Simulation summary

Crystal; Symmetry; Theory; Atomic volume [Å^3/atom]
ilmenite SnCdO3; #148; PBE; 13.8